amorphous As40Te48Se12 by r²SCAN with HSE06's shift (remark: a learned potential made the glass) => index of refraction (n) for 1550 nm light 4.350